compound & case & method & remark & result \\
\hline
amorphous HfO$_2$ with 6.7 OH/nm² & reaction MoCl5 → MoCl4* + Cl* at a full inhibitor layer of trimethoxy(propyl)silane (bound by Si(nPr)(OMe)3 + H* → SiC5H13O2* + CH4O; 2.5 per nm²), in-plane cell area 1.19 nm², pressure of the gas 10 Pa & transition-state theory on HSE06-D3(BJ)//r2SCAN+rVV10 & not checked against measurements; a product has no bond to the surface, and might desorb; a surface atom is drawn up, over an unknown barrier; from a constrained structure, not a true saddle; its electronic state is in doubt; one patch of a glass that a learned potential made; with estimated vibrations & log10 of the site-normalized net reaction rate in s⁻¹ at 250 °C, with competing channels neglected -6.9; log10 of the site-normalized net reaction rate in s⁻¹ at 400 °C, with competing channels neglected -5.8; log10 of the site-normalized net reaction rate in s⁻¹ at 550 °C, with competing channels neglected -5.1 \\
SiOCH, modeled as methylated amorphous SiO$_2$ with 2.8 Si-CH$_3$ and 1.4 OH per nm² & reaction OH* + Si(OH)(OtBu)3 → C12H27O4Si* + H2O (Si(OH)(OtBu)3 = tris(tert-butoxy)(hydroxy)silane) at a full inhibitor layer of (dimethylamino)trimethylsilane (bound by SiMe3(NMe2) + H* → SiC3H9* + C2H7N; 0.7 per nm²), in-plane cell area 1.45 nm², pressure of the gas 10 Pa & transition-state theory on optB88-vdW//r2SCAN+rVV10 & not checked against measurements; one patch of a glass that a learned potential made; the slab may have a lower form; with estimated vibrations & log10 of the site-normalized net reaction rate in s⁻¹ at 150 °C, with competing channels neglected -10.4; log10 of the site-normalized net reaction rate in s⁻¹ at 250 °C, with competing channels neglected -9.1; log10 of the site-normalized net reaction rate in s⁻¹ at 350 °C, with competing channels neglected -8.2 \\
bare platinum(111) & reaction [C4H10O3P]* + Ru(tmm)(CO)3 → [C4H10O3P]Ru(tmm)(CO)2* + CO (Ru(tmm)(CO)3 = tricarbonyl(trimethylenemethane)ruthenium) at a full inhibitor layer of butylphosphonic acid (bound by BuPO3H2 → PC4H10O3* + ½ H2; 4.8 per nm²), in-plane cell area 1.67 nm², pressure of the gas 10 Pa & transition-state theory on rev-vdW-DF2//r2SCAN+rVV10 & not checked against measurements; an unconfirmed saddle; with estimated vibrations & log10 of the site-normalized net reaction rate in s⁻¹ at 150 °C, with competing channels neglected -18.8; log10 of the site-normalized net reaction rate in s⁻¹ at 250 °C, with competing channels neglected -15.6; log10 of the site-normalized net reaction rate in s⁻¹ at 350 °C, with competing channels neglected -13.3 \\
bare molybdenum(110) & reaction HfCp2Me2 → C12H15Hf* + H* (by C-H scission; HfCp2Me2 = bis(cyclopentadienyl)dimethylhafnium), in-plane cell area 1.12 nm², pressure of the gas 10 Pa & transition-state theory on rev-vdW-DF2//r2SCAN+rVV10 & this method missed its lab check on sticking probabilities; a lower path may exist; other bonds change too; the adsorbed molecule has a nearly broken bond; the saddle may be that of another motion; with estimated vibrations & log10 of the site-normalized net reaction rate in s⁻¹ at 150 °C, with competing channels neglected 0.4; log10 of the site-normalized net reaction rate in s⁻¹ at 250 °C, with competing channels neglected 2.6; log10 of the site-normalized net reaction rate in s⁻¹ at 350 °C, with competing channels neglected 3.7; log10 of the site-normalized net reaction rate in s⁻¹ at 450 °C, with competing channels neglected 3.3 \\
bare tungsten(110) & reaction Zr(NMe2)4 → C8H23N4Zr* + H* (by C-H scission; Zr(NMe2)4 = tetrakis(dimethylamido)zirconium) at a full inhibitor layer of butanethiol (bound by BuSH → C4H9S* + ½ H2; 6.1 per nm²), less one molecule per cell,, in-plane cell area 1.48 nm², pressure of the gas 10 Pa & transition-state theory on optB88-vdW//r2SCAN+rVV10 & not checked against measurements; from a constrained structure, not a true saddle; the final products' energy is unknown; the reference layer relaxed to a lower form; with estimated vibrations & log10 of the site-normalized net reaction rate in s⁻¹ at 150 °C, with competing channels neglected -46.9; log10 of the site-normalized net reaction rate in s⁻¹ at 250 °C, with competing channels neglected -39.3; log10 of the site-normalized net reaction rate in s⁻¹ at 350 °C, with competing channels neglected -34.1 \\
bare copper(111) & reaction Ru(EtCp)(dmpd) → C14H19Ru* + H* (by C-H scission; Ru(EtCp)(dmpd) = (2,4-dimethylpentadienyl)(ethylcyclopentadienyl)ruthenium) at a full inhibitor layer of butanethiol (bound by BuSH → C4H9S* + ½ H2; 6.1 per nm²), in-plane cell area 1.48 nm², pressure of the gas 10 Pa & transition-state theory on optB88-vdW//r2SCAN+rVV10 & not checked against measurements; a surface atom is drawn up, over an unknown barrier; from a constrained structure, not a true saddle; includes a rearrangement of the surface; the final products' energy is unknown; the inhibitors move aside, over an unknown barrier; with estimated vibrations & log10 of the site-normalized net reaction rate in s⁻¹ at 150 °C, with competing channels neglected -38.3; log10 of the site-normalized net reaction rate in s⁻¹ at 250 °C, with competing channels neglected -31.2; log10 of the site-normalized net reaction rate in s⁻¹ at 350 °C, with competing channels neglected -26.3 \\
β-Si$_3$N$_4$(0001) terminated with 6.0 Cl/nm² and 6.0 NH/nm² & reaction N-H* + HfCl4 → N-HfCl3* + HCl, in-plane cell area 1.50 nm², pressure of the gas 10 Pa & transition-state theory on ωB97M-V//r2SCAN+rVV10 & r2SCAN+rVV10 missed its lab check on sticking probabilities; a lower path may exist; with estimated vibrations & log10 of the site-normalized net reaction rate in s⁻¹ at 150 °C, with competing channels neglected -38.9; log10 of the site-normalized net reaction rate in s⁻¹ at 250 °C, with competing channels neglected -31.5; log10 of the site-normalized net reaction rate in s⁻¹ at 350 °C, with competing channels neglected -26.5; log10 of the site-normalized net reaction rate in s⁻¹ at 450 °C, with competing channels neglected -22.9 \\
amorphous MoO3 with 4.1 OH per nm² (a model of molybdenum's native oxide) & reaction O-H* + Ru(PhEt)(Et-chd) → O-Ru(PhEt)(Et-chd·H)* (Ru(PhEt)(Et-chd) = (1-ethyl-1,4-cyclohexadiene)(ethylbenzene)ruthenium), 1.46 nm² cell, gas at 10 Pa & transition-state theory on HSE06-D3(BJ)//r2SCAN+rVV10 & r2SCAN+rVV10 missed its lab check on sticking probabilities; a lower path may exist; an upper limit; from a constrained structure, not a true saddle; one patch of a glass that a learned potential made; the product can fall back, so it assumes a further step that takes 1 s; with estimated vibrations & log10 of the site-normalized net reaction rate in s⁻¹ at 150 °C, with competing channels neglected -14.2; log10 of the site-normalized net reaction rate in s⁻¹ at 250 °C, with competing channels neglected -9.1; log10 of the site-normalized net reaction rate in s⁻¹ at 350 °C, with competing channels neglected -5.6; log10 of the site-normalized net reaction rate in s⁻¹ at 450 °C, with competing channels neglected -4.7 \\
bare Ru(0001) & reaction [C4H9S]* + SiH2(NEt2)2 → NEt2* + [C4H9S]SiH2(NEt2) (SiH2(NEt2)2 = bis(diethylamino)silane) at a full inhibitor layer of butanethiol (bound by BuSH → C4H9S* + ½ H2; 5.7 per nm²), 1.57 nm² cell, gas at 10 Pa & transition-state theory on rev-vdW-DF2//r2SCAN+rVV10 & not checked against measurements; from a constrained structure, not a true saddle; the final products' energy is unknown; with estimated vibrations & log10 of the site-normalized net reaction rate in s⁻¹ at 150 °C, with competing channels neglected -86.7; log10 of the site-normalized net reaction rate in s⁻¹ at 250 °C, with competing channels neglected -70.9; log10 of the site-normalized net reaction rate in s⁻¹ at 350 °C, with competing channels neglected -60.0 \\
Cu2O(100) with 5.6 bridging OH per nm² (a model of copper's native oxide), carrying the product of O-H* + Ru(EtCp)(dmpd) → O-Ru(EtCp)* + Hdmpd & reaction Ru(EtCp)* + H2 → RuH* + EtCpH, in-plane cell area 1.43 nm², pressure of the gas 10 Pa & transition-state theory on rev-vdW-DF2//r2SCAN+rVV10 & not checked against measurements; a spin crossing wasn't calculated; the precursor's own reaction is doubtful; the product can fall back, so it assumes a further step that takes 1 s & log10 of the site-normalized net reaction rate in s⁻¹ at 150 °C, with competing channels neglected -12.5; log10 of the site-normalized net reaction rate in s⁻¹ at 250 °C, with competing channels neglected -12.1; log10 of the site-normalized net reaction rate in s⁻¹ at 350 °C, with competing channels neglected -11.8; log10 of the site-normalized net reaction rate in s⁻¹ at 450 °C, with competing channels neglected -9.7 \\
Si(100)-(2×1):H with one H per dimer atom & reaction Si-H* + MoO2Cl2 → Si-MoO2Cl* + HCl (with one of its O inserted into a bond of the surface), in-plane cell area 1.18 nm², pressure of the gas 10 Pa & transition-state theory on HSE06-D3(BJ)//r2SCAN+rVV10 & r2SCAN+rVV10 missed its lab check on sticking probabilities; a lower, reacted state exists; a spin crossing wasn't calculated; a structure isn't fully relaxed; other bonds change too; the saddle may be that of another motion; with estimated vibrations & log10 of the site-normalized net reaction rate in s⁻¹ at 150 °C, with competing channels neglected -5.7; log10 of the site-normalized net reaction rate in s⁻¹ at 250 °C, with competing channels neglected -4.5; log10 of the site-normalized net reaction rate in s⁻¹ at 350 °C, with competing channels neglected -3.7; log10 of the site-normalized net reaction rate in s⁻¹ at 450 °C, with competing channels neglected -3.1 \\
bare Rh(111) & reaction Ru(EtCp)2 → C14H17Ru* + H* (by C-H scission; Ru(EtCp)2 = bis(ethylcyclopentadienyl)ruthenium), 0.99 nm² cell, gas at 10 Pa & transition-state theory on r2SCAN+rVV10 & this method missed its lab check on sticking probabilities; a higher saddle may lie on the way; assumes that the H is carried off; crowded by its periodic images; r2SCAN+rVV10's magnetism here may be an artefact; the adsorbed molecule has a nearly broken bond; with estimated vibrations & log10 of the site-normalized net reaction rate in s⁻¹ at 150 °C, with competing channels neglected 3.9; log10 of the site-normalized net reaction rate in s⁻¹ at 250 °C, with competing channels neglected 4.1; log10 of the site-normalized net reaction rate in s⁻¹ at 350 °C, with competing channels neglected 4.1; log10 of the site-normalized net reaction rate in s⁻¹ at 450 °C, with competing channels neglected 4.1 \\
Ge(100)-(2×1):H with one H per dimer atom & reaction Ru(tmm)(CO)3 → Ru(tmm)(CO)2* + CO (Ru(tmm)(CO)3 = tricarbonyl(trimethylenemethane)ruthenium), in-plane cell area 1.28 nm², pressure of the gas 10 Pa & transition-state theory on optB88-vdW//r2SCAN+rVV10 & r2SCAN+rVV10 missed its lab check on sticking probabilities; with estimated vibrations & log10 of the site-normalized net reaction rate in s⁻¹ at 150 °C, with competing channels neglected -11.4; log10 of the site-normalized net reaction rate in s⁻¹ at 250 °C, with competing channels neglected -9.1; log10 of the site-normalized net reaction rate in s⁻¹ at 350 °C, with competing channels neglected -7.5; log10 of the site-normalized net reaction rate in s⁻¹ at 450 °C, with competing channels neglected -6.3 \\
bare TiN(100) & reaction Mo(MeCp)(CO)2(NO) → Mo(MeCp)(CO)2(NO)* (between the inhibitors; Mo(MeCp)(CO)2(NO) = dicarbonyl(methylcyclopentadienyl)(nitrosyl)molybdenum) at a full inhibitor layer of acetylacetone (enol) (bound by Hacac → C5H7O2* + ½ H2; 3.4 per nm²), less one molecule per cell,, 1.78 nm² cell, gas at 10 Pa & transition-state theory on rev-vdW-DF2//r2SCAN+rVV10 & not checked against measurements; from a constrained structure, not a true saddle; the top may be a constrained point on the way into the layer; with estimated vibrations & log10 of the site-normalized net reaction rate in s⁻¹ at 150 °C, with competing channels neglected -6.6 \\
clean (110) surface of NiAl & reaction Hf(NEtMe)4 → Hf(NEtMe)3* + NEtMe* (Hf(NEtMe)4 = tetrakis(ethylmethylamido)hafnium), in-plane cell area 0.92 nm², pressure of the gas 10 Pa & transition-state theory on r2SCAN+rVV10 & this method missed its lab check on sticking probabilities; crowded by its periodic images; the product can fall back, so it assumes a further step that takes 1 s & log10 of the site-normalized net reaction rate in s⁻¹ at 150 °C, with competing channels neglected -2.7; log10 of the site-normalized net reaction rate in s⁻¹ at 250 °C, with competing channels neglected -2.1; log10 of the site-normalized net reaction rate in s⁻¹ at 350 °C, with competing channels neglected -4.1; log10 of the site-normalized net reaction rate in s⁻¹ at 450 °C, with competing channels neglected -6.1 \\
wurtzite-phase ZnO(0001) hydroxylated to a coverage of 5.6 bridge-bonded OH per nm² & reaction O-H* + HfCl4 → O-HfCl3* + HCl at a full inhibitor layer of butanethiol (bound by BuSH + OH* → C4H9S* + H2O; 5.5 per nm²), less one molecule per cell,, in-plane cell area 1.44 nm², pressure of the gas 10 Pa & transition-state theory on rev-vdW-DF2//r2SCAN+rVV10 & not checked against measurements; from a constrained structure, not a true saddle; other bonds change too; the polar slab has an unscreened field; the top may be a constrained point on the way into the layer; with estimated vibrations & log10 of the site-normalized net reaction rate in s⁻¹ at 150 °C, with competing channels neglected -3.5; log10 of the site-normalized net reaction rate in s⁻¹ at 250 °C, with competing channels neglected -3.0; log10 of the site-normalized net reaction rate in s⁻¹ at 350 °C, with competing channels neglected -2.7 \\
clean Si$_{0.5}$Ge$_{0.5}$(100)-p(2×2) with buckled dimers & reaction Si3H8 → SiH2(SiH3)* + SiH3*, in-plane cell area 1.22 nm², pressure of the gas 10 Pa & transition-state theory on optB88-vdW//r2SCAN+rVV10 & r2SCAN+rVV10 missed its lab check on sticking probabilities; a higher saddle may lie on the way; a lower path may exist; an unconfirmed saddle; one random arrangement of the alloy; with estimated vibrations & log10 of the site-normalized net reaction rate in s⁻¹ at 150 °C, with competing channels neglected 3.4; log10 of the site-normalized net reaction rate in s⁻¹ at 250 °C, with competing channels neglected 2.5; log10 of the site-normalized net reaction rate in s⁻¹ at 350 °C, with competing channels neglected 1.9; log10 of the site-normalized net reaction rate in s⁻¹ at 450 °C, with competing channels neglected 1.0 \\
disordered RuO$_2$ layer on Ru(0001), with 3.8 OH per nm² (a model of ruthenium's native oxide) & reaction [C5H7O2]* + MoCl5 → Cl* + [C5H7O2]MoCl4* at a full inhibitor layer of acetylacetone (enol) (bound by Hacac + OH* → C5H7O2* + H2O; 2.5 per nm²), in-plane cell area 1.57 nm², pressure of the gas 10 Pa & transition-state theory on r2SCAN+rVV10 & not checked against measurements; from a constrained structure, not a true saddle; one patch of a glass that a learned potential made; the product can fall back, so it assumes a further step that takes 1 s; the top may be a constrained point on the way into the layer; with estimated vibrations & log10 of the site-normalized net reaction rate in s⁻¹ at 250 °C, with competing channels neglected -17.9; log10 of the site-normalized net reaction rate in s⁻¹ at 400 °C, with competing channels neglected -16.6; log10 of the site-normalized net reaction rate in s⁻¹ at 550 °C, with competing channels neglected -16.2 \\
amorphous Ta$_2$O$_5$ with 4.7 OH/nm² & reaction [C5H7O2]* + MoCl5 → Cl* + [C5H7O2]MoCl4* at a full inhibitor layer of acetylacetone (enol) (bound by Hacac + OH* → C5H7O2* + H2O; 3.1 per nm²), less one molecule per cell,, in-plane cell area 1.27 nm², pressure of the gas 10 Pa & transition-state theory on rev-vdW-DF2//r2SCAN+rVV10 & not checked against measurements; in the adsorbed product the ligand only bridges to the surface; one patch of a glass that a learned potential made; the product can fall back, so it assumes a further step that takes 1 s; the slab has a lower form; with estimated vibrations & log10 of the site-normalized net reaction rate in s⁻¹ at 550 °C, with competing channels neglected -9.5 \\
a-Al$_2$O$_3$ surface covered with fluorine at 7.2 atoms/nm² & reaction Hf(OtBu)4 → Hf(OtBu)3* + OtBu* (Hf(OtBu)4 = tetrakis(tert-butoxo)hafnium), in-plane cell area 2.22 nm², pressure of the gas 10 Pa & transition-state theory on rev-vdW-DF2//r2SCAN+rVV10 & this method missed its lab check on sticking probabilities; a higher saddle may lie on the way; an unconfirmed saddle; includes a rearrangement of the surface; one patch of a glass that a learned potential made; the slab has a lower form; with estimated vibrations & log10 of the site-normalized net reaction rate in s⁻¹ at 150 °C, with competing channels neglected 4.1; log10 of the site-normalized net reaction rate in s⁻¹ at 250 °C, with competing channels neglected 4.0; log10 of the site-normalized net reaction rate in s⁻¹ at 350 °C, with competing channels neglected 4.0; log10 of the site-normalized net reaction rate in s⁻¹ at 450 °C, with competing channels neglected 3.9 \\